Computed values

Within HISS, a (11$\bar{2}$0)-oriented surface of HfAuZn$_{4}$ intermetallic [P6/mmm] (4.3 Å thick film) (remark: doubtful: it includes the strain energy of another functional's geometry) is found to have a surface energy of 1.21 J/m2. Within r2SCAN+rVV10, a (100)-oriented surface of Zr$_{5}$Ni$_{2}$ intermetallic [C2/c] (7.6 Å thick film) is found to have a surface energy of 2.09 J/m2.